Calculated properties

crystal & symmetry & functional & photon-energy span of the hyperbolic band [eV] & chroma √(a*² + b*²) & lightness L* & colour coordinate a* & b* & plasma energy (minimum over polarisation directions) [eV] \\
\hline
HfNb5C6 & C2/m & DFT-r2SCAN & 0.00 & 10 & 68 & 7 & 7 & 5.56 \\
La₄Te₃S & R-3m & r²SCAN+rVV10 & 0.00 & 11 & 51 & 6 & 10 & 2.46 \\